[DFT (r2SCAN)] rocksalt CsF, F diffusion via vacancies, +1 charge state: migration energy for a nearest-neighbour jump of 4.25 Å = 0.47 eV
[hybrid DFT (HSE06)] HfO2, K migration by the interstitial mechanism, polar orthorhombic, charge +1 (remark: this method missed its lab check): migration energy along the [1 0 0] direction = 1.61 eV
[hybrid DFT (HSE06)] BN (space group F-43m), Ca migration by the interstitial mechanism, zinc-blende, charge +2 (remark: In r2SCAN a form with the displaced host atom further from the guest, or the host further rearranged, lies up to 0.3 eV below the lowest compact form): three-dimensional migration energy = 2.27 eV
[DFT (r2SCAN)] ZnTe (space group F-43m), Mg migration by the interstitial mechanism, zinc-blende, charge +2: three-dimensional migration energy = 0.61 eV
[RPA+ on HSE06's orbitals] Si, Sn migration by the interstitial mechanism, diamond-cubic, charge +2 (remark: In earlier runs, with structures that HSE06 relaxed itself, its barrier was 1.37 eV, so r2SCAN's may not suit this or the later methods; The program warned of gap_may_close): three-dimensional diffusion barrier = 1.09 eV
[hybrid DFT (HSE06)] bixbyite In2O3, Be hopping between interstitial positions, +2 charge state (remark: this method missed its lab check): three-dimensional diffusion barrier = 1.83 eV
[CCSD(T) embedded in RPA+] bixbyite O3Y2, Li hopping between interstitial positions, +1 charge state (remark: this method missed its lab check): three-dimensional diffusion barrier = 0.81 eV
[RPA+ on HSE06's orbitals] diamond-cubic Ge, In hopping between interstitial positions, +1 charge state (remark: The program warned of gap_may_close): three-dimensional diffusion barrier = 1.26 eV
[RPA+ on r2SCAN's orbitals] zincblende InP, migration of the Sn_In–v_In pair, -2 charge state (remark: this method missed its lab check): three-dimensional diffusion barrier = 2.00 eV
[hybrid DFT (HSE06)] zincblende AlAs, Mo hopping between interstitial positions, neutral (remark: At the highest saddle the closed shell isn't the lowest electronic state; If the spin changes on the way, to 4 unpaired electrons, the barrier in r2SCAN could be as low as 2.25 eV; If the spin changes on the way, to 4 unpaired electrons, the barrier in HSE06 could be as low as 2.22 eV; If the spin changes on the way, to 2 unpaired electrons, the barrier in r2SCAN in the smaller cell could be as low as 2.72 eV): three-dimensional diffusion barrier = 3.24 eV
[hybrid DFT (HSE06)] anatase O2Ti, Au hopping between interstitial positions, +3 charge state: three-dimensional migration energy = 1.87 eV
[r2SCAN on a learned potential's paths] Pb4ZrTi3O12 (space group I4mm), Pb migration by the vacancy mechanism, charge: 2, path: the easiest: migration barrier Em = 2.73 eV
[CCSD(T) embedded in RPA+] Si3N4, Ti migration by the interstitial mechanism, β-phase, charge +2, unpaired electrons: 2 (remark: this method missed its lab check): migration energy along the [0 0 1] direction = 0.69 eV
[hybrid DFT (HSE06)] α-quartz O2Si, He hopping between interstitial positions, neutral: migration energy along [0 0 1] = 0.26 eV
[DFT (r2SCAN)] CaF2, N migration by the interstitial mechanism, fluorite-type, charge +1, unpaired electrons: 2 (remark: this method missed its lab check): three-dimensional diffusion barrier = 0.65 eV
[RPA+ on HSE06's orbitals] rocksalt HNa, H diffusion via vacancies, +1 charge state: migration energy for a nearest-neighbour jump of 3.39 Å = 0.50 eV
[RPA+ on HSE06's orbitals] wurtzite OZn, Br hopping between interstitial positions, -1 charge state (remark: this method missed its lab check): three-dimensional diffusion barrier = 0.86 eV
[DFT (r2SCAN)] zincblende SeZn, Li hopping between interstitial positions, +1 charge state: three-dimensional migration energy = 0.48 eV
[DFT (r2SCAN)] orthorhombic N2OSi2, P hopping between interstitial positions, -1 charge state: migration energy along [0 0 1] = 1.48 eV, upper-bound migration barrier for 3D percolation = 3.19 eV
[DFT (r2SCAN)] diamond-cubic C, Ag hopping between interstitial positions, +1 charge state: three-dimensional diffusion barrier = 4.23 eV
[RPA+ on HSE06's orbitals] GaAs, Ti migration by the interstitial mechanism, zinc-blende, charge +1, unpaired electrons: 3: three-dimensional diffusion barrier = 1.56 eV
[DFT (r2SCAN)] fcc Rh, migration of the W_Rh–v_Rh pair: three-dimensional migration energy = 2.27 eV, maximum saddle-point energy of jumps in which the solute moves = 2.27 eV, diffusion activation energy = 4.13 eV, formation energy ΔEf per vacancy = 1.81 eV, impurity-vacancy binding energy (positive for attraction) = -0.06 eV
[RPA+ on r2SCAN's orbitals] HfSiO4, Ni migration by the interstitial mechanism, zircon-type, charge +2, unpaired electrons: 2 (remark: this method missed its lab check): migration energy along the [0 0 1] direction = 0.77 eV
[DFT (r2SCAN)] zircon-type O4SiZr, Ta hopping between interstitial positions, +5 charge state: migration energy along [0 0 1] = 1.77 eV, upper-bound migration barrier for 3D percolation = 2.62 eV